Calculated properties

We ran scalar-relativistic r2SCAN on an isolated pair of neutral Rb and La atoms (lowest electronic state found, spin-unrestricted) and found that its expectation value of S² (1.4 Å apart) is 6.01, its expectation value of S² (1.5 Å apart) is 1.01, its expectation value of S² (1.6 Å apart) is 1.01, its expectation value of S² (1.8 Å apart) is 2.28, its expectation value of S² (2 Å apart) is 2.26 and its expectation value of S² (2.2 Å apart) is 2.04.
When Hf on the Al site at the 180° domain boundary on the (10$\bar{1}$0) plane in wurtzite AlN (the zigzag inversion boundary IDB*, charge +1, one defect per 93 Å² of wall, wall moving held flat) is calculated with r2SCAN+rVV10 (remark: not checked against measurements), the barrier for the same area of wall without the defect is 3.109 eV.
When the gas-phase reaction Zn(allyl)Cl → ZnCl + allyl is calculated with a collision-limit estimate on CCSD(T)//PBE0-D3(BJ) (remark: not checked against measurements; the program warned about an electronic state), the log10 of an upper bound on the high-pressure rate constant in s⁻¹ (200 °C) is -11.2, the log10 of an upper bound on the high-pressure rate constant in s⁻¹ (300 °C) is -6.2 and the log10 of an upper bound on the high-pressure rate constant in s⁻¹ (400 °C) is -2.6.
When an O atom (bonded to 2 In and 1 Zn; 3.53 Å from the defect) at an O vacancy (charge 0; the missing O was bonded to 1 In, 1 Ga and 2 Zn; nearest metals Zn at 1.7 Å, Ga at 1.8 Å, Zn at 2.3 Å, In at 2.4 Å and Zn at 2.9 Å) in amorphous InGaZnO4 (cooled at 3 K/ps) is calculated with r2SCAN (remark: such values missed their lab check; a learned potential made the glass), the quadrupole coupling C_Q of ¹⁷O is 4.09 MHz and the field-gradient asymmetry η is 0.66.